Calculated properties

Q: What does mBEEF give for CsVOBr2Cl2 (C2) (remark: doubtful: the cell and its end members may not have kept one structure)?
A: The energy of mixing from CsVOCl4 and CsVOBr4 in the C2 structure is -0.363 meV/atom.

Q: What does AM05 give for RuCoGaGe (F$\bar{4}$3m)?
A: The energy of formation is -0.28 eV per atom.